crystal	case	theory	transmission coefficient κ (Eckart tunneling, highest TS, 100 °C)	transmission coefficient κ (Eckart tunneling, highest TS, 200 °C)	transmission coefficient κ (Eckart tunneling, highest TS, 300 °C)	transmission coefficient κ (Eckart tunneling, highest TS, 400 °C)
the gas-phase ligand exchange MoH(O)2Cl + SiH4 → MoH2(O)2 + SiH3Cl	-	ωB97M-V//ωB97X-D3(BJ)	1.1	1	1	1
gas-phase oxidative addition Ir(MeC(NMe)2)(CO)2 + Si2H6 → Ir(MeC(NMe)2)(SiH3)2(CO)2	Me-amd: N,N'-dimethylacetamidinate	ωB97M-V//ωB97X-D3(BJ)	1	1	1	1
gas-phase oxidative addition Mo(CH2CHCH2)Cp(CO) + CH4 → MoH(CH2CHCH2)(CH3)Cp(CO)	-	ωB97M-V//ωB97X-D3(BJ)	1.8	1.4	1.3	1.2
reaction of AlH(CH3)(OH) with H2O to form AlH(OH)2 and CH4 in the gas phase	-	ωB97M-V//ωB97X-D3(BJ)	1	1	1	1